Calculated properties

Q: What does r2SCAN meta-GGA give for a monoclinic BaRh2Si9(021) slab in C2/c (top layer Ba (out of BaRh), then Si, Rh (out of BaRh) and Si)?
A: The tensile surface stress averaged over directions is 0.9 N/m.

Task: estimate the r2SCAN+rVV10 result for a monoclinic Zr2Te(100) slab in C2/m (top layer Te, then Zr).
Answer: tensile surface stress averaged over directions 0.2 N/m

Q: What does HSE06 hybrid DFT give for a nearest-neighbor W_Hf–S_O pair in monoclinic hafnium oxide (remark: a level of S_O–W_Hf may be missing)?
A: The binding energy (positive if they attract) (Fermi level at mid-gap) is 0.43 eV and the binding energy (positive if they attract) (between neutral defects) is 0.65 eV.

Q: What does r2SCAN meta-GGA give for the (100) surface of BaBiO3 in Pm-3m (ending in half a plane of BiO2 over BaO)?
A: The outer atoms move out from slab middle (Bi) is -0.12 Å and the outer atoms move out from slab middle (O) is -0.56 Å.

Q: What does r2SCAN with HSE06 band edges give for C_N in orthorhombic Ba2VN3 in Cmce (Wyckoff 8e, x = 0.25, y = 0.28, z = 0.25) (remark: further charges may be stable)?
A: The emission width at 300 K (electron capture at charge 0) is 0.41 eV.

Q: What does r2SCAN+rVV10 with HSE06 band edges give for V_Se in monoclinic Bi3SbSe6 in P21/m (2e site at (0.03, 0.25, 0.89), most favorable growth conditions for the defect) (remark: further charges may be stable)?
A: The formation energy with Fermi level in mid gap is 0.68 eV.

Task: estimate the HSE06 hybrid DFT result for a hexagonal Ho3CuSiS7(11-20) slab in P63 (top layer Ho (out of HoS), then Ho, S (out of HoS) and S, from the bulk band edges) (remark: 4f levels left out).
Answer: ionization energy 4.74 eV

Q: What does r2SCAN+U give for tetragonal BaMn4O8 in I4/m?
A: The formation energy is -2.14 eV per atom.

Task: estimate the r2SCAN+U+rVV10 result for triclinic V2Te2O7F2 in P-1.
Answer: nearest neighbours (V–O) 1.61 Å, nearest neighbours (Te–O) 1.88 Å and nearest neighbours (V–F) 1.94 Å

Q: What does r2SCAN meta-GGA give for a self-localized electron in hexagonal CaIn2P2 in P63/mmc (remark: no self-trapped carrier was found)?
A: The trapping energy is 0.00 eV.

Q: What does r2SCAN meta-GGA give for a monoclinic CaCu2Sn2(100) slab in C2/m (top layer half a plane of Ca, then Sn)?
A: The tensile surface stress averaged over directions is -0.5 N/m.

Q: What does r2SCAN+rVV10 give for hexagonal EuBr2F in P63/mmc?
A: The exfoliation energy is 13.7 meV/Å², the exfoliation energy is 49 meV/atom, the layer states at Fermi level is 0.85 per eV per atom, the layer work function is 7.90 eV and the layer net moment is 6 μB per formula unit.

Task: estimate the r2SCAN meta-GGA result for a cubic Y3ZnN(210) slab in Pm-3m (top layer half a plane of YZn, then Y2N).
Answer: work function 2.85 eV

Task: estimate the r2SCAN meta-GGA result for an orthorhombic Ti4Cr3Mn5(011) slab in Amm2 (top layer Ti2Mn, then 2 Mn and, on the other side, top layer Ti2Mn, then CrMn).
Answer: mean surface energy 2.16 J/m² and mean tensile surface stress averaged over directions -1.2 N/m

Task: estimate the r2SCAN with HSE06 band edges result for V_Zr in tetragonal Hf2ZrPt4Sb4 in I-42m (remark: further charges may be stable).
Answer: transition level above valence band (-3/-4) 0.77 eV and transition level below conduction band (-3/-4) 0.69 eV

Q: What does r2SCAN with HSE06 band edges give for Ge on Al's site in alpha-Al2O3 in R-3c?
A: The unpaired electrons (charge +1) is 0.00, the unpaired electrons (charge -1) is 0.00, the unpaired electrons (charge -2) is 1 and the unpaired electrons (charge -3) is 0.00.

Q: What does r2SCAN+rVV10 with HSE06 band edges give for interstitial H in SrCaP2 in P-62m (in the growth that favours it most)?
A: The formation energy with Fermi level at valence band top (charge +1) is 0.83 eV and the formation energy with Fermi level at valence band top (charge -1) is 1.19 eV.

Task: estimate the r2SCAN meta-GGA result for an orthorhombic Ta3W(101) slab in Immm (top layer half a plane of W, then Ta).
Answer: work function 3.85 eV

Task: estimate the r2SCAN+rVV10 result for orthorhombic ScAlPo3 in Ama2.
Answer: exfoliation energy 11.2 meV/Å², exfoliation energy 34 meV/atom and exfoliation energy from a better stacking 17.1 meV/Å²

Q: What does r2SCAN meta-GGA give for a monoclinic Sr2Ir(OH)8(010) slab in P21/c (top layer H, then O, from the bulk band edges)?
A: The ionization energy is 4.27 eV.

Task: estimate the r2SCAN with HSE06 band edges result for Ce on Li's site in Li3BO3 in P21/c (site 4e at 0.01 0.23 0.48) (remark: further charges may be stable).
Answer: transition level above valence band (+3/+2) 1.13 eV, transition level below conduction band (+3/+2) 6.14 eV, transition level above valence band (+2/+1) 4.64 eV, transition level below conduction band (+2/+1) 2.63 eV, transition level above valence band (+1/0) 5.19 eV and transition level below conduction band (+1/0) 2.08 eV

Task: estimate the HSE06 hybrid DFT result for the (100) surface plane of monoclinic Y2(CN2)3 (yttrium carbodiimide) in C2/m (top layer N, then C, from the bulk band edges).
Answer: electron affinity 2.73 eV

Q: What does r2SCAN meta-GGA give for neutral V_Fe in cubic Fe7Co in Im-3m (Wyckoff position 6b (0, 0.5, 0.5), in the Fe-rich limit)?
A: The unrelaxed formation energy is 2.43 eV and the change of net moment is -1.4 μB.

Q: What does DD-RSH-CAM give for V_N in trigonal ordered In0.25Ga0.75N in P3m1 (1b site (1/3, 2/3, 0.92)) (remark: further charges may be stable)?
A: The transition level above valence band (+1/0) is 2.07 eV and the transition level below conduction band (+1/0) is 0.02 eV.